Computed values

BAs (F-43m) with O on 3.12% of the As sites (1.1×10²¹ cm⁻³), periodic array of neutral dopants, at the undoped r2SCAN lattice, site symmetry mm2, no spin-orbit coupling | r2SCAN (remark: not checked against measurements; another form is close in energy, and other methods may prefer it) | conduction band velocity normalized to the undoped band's at the level one electron per dopant would reach (corrected for the dopant array's band folding): 0.93 | unfolded CB spectral weight at E_F assuming 1 e⁻ per dopant: 73 % | O character of the conduction band at the Fermi level corresponding to one electron per dopant: 0.9 % | projected weight of the undoped conduction band on the atom to be replaced, at the level one electron per dopant would reach: 1.7 %